When the (110) surface of NiTaO4 [I41md] (7.0 Å film) is calculated with SOGGA (remark: doubtful: the gap is so narrow that the bands may be crossed or inverted), the calculated band gap is 0.06 eV.
We ran vdW-DF3-opt1 on the point defect C_N (next to 4 Ti and 2 Zr) in ZrTi2MoN2 [P2/m] (1 in 8) and found that its DOS near EF (about ±0.4 eV) is 0.562 states/eV per atom.
When the (100) surface plane of Zr2TiSi2 [P4/mbm] (10.2 Å film) is calculated with DFT-LDA, the work function is 3.72 eV.
When the point defect As_S (next to 1 Hf and 2 Ta) in HfTa2Pt2S10 [P-1] (1 in 20) is calculated with rev-vdW-DF2, the DOS near EF (about ±0.4 eV) is 0.288 states/eV per atom.
When the (11-20) surface plane of cesium nickel bromide [P63/mmc] (11.1 Å film) is calculated with DFT-LDA, the CBM depth below vacuum is 4.85 eV.
When the point defect Ni_Pt in L12 PtCu3 (1 in 8) is calculated with HSE12s, the DOS near EF (about ±0.4 eV) is 0.246 states/eV per atom.
We ran GGA-PBEsol on the point defect Sc_Zr in β-zirconium molybdate (1 in 4) and found that its substitutional energy is 2.83 eV.
When Sr2ZnS3 [Pnma] is calculated with DFT-LDA, the calculated width of the largest electronic gap close to EF is 2.323 eV and the calculated ε(lowest unoccupied) − ε(highest occupied) is 2.323 eV.
When Hf3Zr3CoIn2 [P-62m] is calculated with r²SCAN, the DOS near EF (about ±0.4 eV) is 0.963 states/eV per atom and the formation energy referenced to the P-62m phases of Zr6CoIn2 and Hf6CoIn2 is 32.19 meV/atom.
We ran GGA-PBEsol on the (010) surface plane of VGaO3 [Cmcm] (6.0 Å film) (remark: not the ground state) and found that its DOS near EF (about ±0.2 eV) is 0.622 states/eV per atom, its near-EF spin polarization is 99.97 % and its maximum atom-resolved spin moment is 1.577 μ_B.
When the point defect V_Te× (site 2 of 2) in Pt3S2Se2Te2 [Cm] (36-atom cell) is calculated with HSEsol, the DOS near EF (about ±0.4 eV) is 0.204 states/eV per atom.
We ran GGA-PBEsol on Ba2CaCdTi2Se8 [Pm] and found that its volume is 27.5 A^3/atom.
When CoCu8 [I4/mmm] is calculated with r²SCAN+rVV10, the net spin moment is 0.20 μ_B/atom.
We ran GGA-PBEsol on the point defect Rh_V (12-fold site) in V5Se4 [I4/m] (1 in 15) (remark: doubtful: it relaxed to a cell whose proportions differ from the given one's by over 8%) and found that its substitutional energy is 1.12 eV.
We ran r²SCAN+rVV10 on Sc3PdGe3 [C2/m] and found that its ΔHf is -0.96 eV per atom.
When the point defect V_Pd× (next to 2 Ir and 10 Pd) in IrPd7 [Fm-3m] (32-atom cell, Ir-rich) is calculated with HSE (remark: doubtful: it includes the strain energy of another functional's geometry), the defect formation energy is 1.42 eV.
We ran r²SCAN on the point defect N_i× in niobium disilicide [P3112] (27-atom cell, Si-rich) and found that its defect formation energy is 1.54 eV.
When Hf2CoNiSi2Ge2 [Pm] is calculated with HSE, the volume is 14.7 A^3/atom.
When a neutral O vacancy (next to 1 Cu and 3 Ga) in CuInGa4O8 [F-43m] (28-atom cell, from the pure elements) is calculated with r²SCAN+rVV10 (remark: doubtful: it includes the strain energy of another functional's geometry), the defect formation energy is 4.56 eV.
When the point defect Re_Mn in VMnAl2 [P4/mmm] (1 in 8) is calculated with r²SCAN, the DOS near EF (about ±0.4 eV) is 0.590 states/eV per atom, the near-EF spin polarization is -5.54 %, the total spin magnetic moment of the cell is 22.48 μ_B and the maximum atom-resolved spin moment is 3.022 μ_B.
We ran HISS+SOC on the (100) surface plane of RaAgSF [P4/nmm] (8.6 Å film) and found that its ionization potential is 4.89 eV.
We ran HSE12 on the (100) surface plane of KSmPdO3 [C2/m] (6.3 Å film) and found that its net spin moment is 0.83 μ_B/atom.
We ran HSE on the (010) surface plane of La2AgCu [Pmn21] (22.4 Å film) (remark: doubtful: it includes the strain energy of another functional's geometry) and found that its surface energy σ is 0.93 J m⁻².
When a neutral Pt vacancy (site 2 of 3) in La2Pt4Ga3Al [P-4m2] (30-atom cell) is calculated with r²SCAN+rVV10, the DOS near EF (about ±0.4 eV) is 0.588 states/eV per atom.